First-principles data

crystal, symmetry, system, method, remark, result
potassium indium arsenide (KInAs), P-1, -, PBEsol, doubtful: it relaxed to a cell whose proportions differ from the given one's by over 8%, directionally averaged hole effective mass (harmonic mean) 0.735 m0
Sn3Sb2Se6, P-31m, "(10-10) surface, 12.1 Å film", r2SCAN, doubtful: the cell's symmetry or starting geometry may have kept it from a lower structure, work function φ 4.78 eV
infinite-layer CuSrO2, P4/mmm, "rhenium substituting for strontium (Re_Sr), 1 in 8", PET-OMat-S (machine-learned potential), -, ΔE_sub 4.83 eV
Sr-Pd-Zn compound Sr2PdZn, R3m, "(11-20) surface plane, 4.4 Å film", HSE06, -, work function φ 2.60 eV
sodium osmium ruthenium fluoride (Na2OsRuF12), C2, -, BLYP, -, largest atomic spin magnetic moment 2.009 μB
ordered In0.375Al0.625N, Cm, "lead substituting for indium (Pb_In) (site 3 of 3), 1 in 9", optB88-vdW, -, computed widest gap in the density of states around EF 1.516 eV; computed energy separation between the highest filled and lowest empty states 0.000 eV
purple gold (Al2Au), -, "lead substituting for aluminum (Pb_Al), 1 in 16", rSCAN, -, "near-Fermi-level density of states (DOS, window half-width ≈ 0.4 eV) 0.267 states/eV per atom"
WTiSi2C4, P3m1, -, MN15-L, -, "near-Fermi-level density of states (DOS, window half-width ≈ 0.4 eV) 0.253 states/eV per atom"